Computed values

| Formula | Space group | System | Functional | Remark | Specific surface energy [J m-2] |
|---|---|---|---|---|---|
| antifluorite rubidium selenide | - | (111) surface plane, thickness t = 18.4 Å | PBE+D3(BJ) | - | 0.23 |
| CV2 | P-3m1 | (11-20) surface, 7.2 Å film | PET-OMat-S (machine-learned potential) | - | 3.36 |
| trigonal HfZr2CN2 | P-3m1, No. 164 | (10-10) surface plane, thickness t = 8.4 Å | PET-OMat-S (machine-learned potential) | - | 2.53 |
| hexagonal AlHfN2F | P-6m2, No. 187 | (11-20) surface plane, thickness t = 6.6 Å | DFT-PBE | - | 0.91 |
| rhombohedral MgZnO2 | R-3m, No. 166 | (11-20) surface plane, thickness t = 4.5 Å | DFT-PBE | doubtful: it includes the strain energy of another functional's geometry | 2.11 |
| cubic Ta2NbIr | Fm-3m, No. 225 | (110) surface plane, thickness t = 9.0 Å | DFT (r2SCAN) | - | 2.68 |
| thortveitite-type magnesium pyroarsenate | - | (110) surface plane, thickness t = 5.2 Å | MACE-MPA-0+D3(BJ) (machine-learned potential) | doubtful: the cells may differ in a second way, such as a distortion that only some of them made, so their differences needn't come from the stated change | 0.81 |
| tetragonal Mg3ZnO4 | P4/mmm, No. 123 | (110) surface plane, thickness t = 6.4 Å | DFT-PBE | - | 0.80 |
| trigonal GaAlNP | P3m1, No. 156 | (11-20) surface plane, thickness t = 8.7 Å | PET-MAD-S 1.6 (machine-learned potential) | - | 0.42 |
| monoclinic InCu3O2 | P2, No. 3 | (100) surface plane, thickness t = 9.1 Å | PBE+U | doubtful: it includes the strain energy of another functional's geometry | 0.47 |
| monoclinic InAlSb2 | Cm, No. 8 | (010) surface plane, thickness t = 11.5 Å | PET-OMat-S (machine-learned potential) | - | 0.21 |
| monoclinic TaVO5 | P21/m, No. 11 | (010) surface plane, thickness t = 3.7 Å | PET-OMat-S (machine-learned potential) | - | 0.47 |
| trigonal PtNiAl3 | P3m1, No. 156 | (11-20) surface plane, thickness t = 8.3 Å | DFT-PBE | - | 1.49 |
| cubic scandium nitride | - | (001) surface plane, thickness t = 6.8 Å | DFT-PBE | - | 1.19 |
| monoclinic TiMoAl6 | C2/m, No. 12 | (010) surface plane, thickness t = 9.5 Å | DFT (LDA) | doubtful: it includes the strain energy of another functional's geometry | 2.10 |
| orthorhombic TiMo | Cmmm, No. 65 | (010) surface plane, thickness t = 18.4 Å | MACE-MPA-0 (machine-learned potential) | - | 2.16 |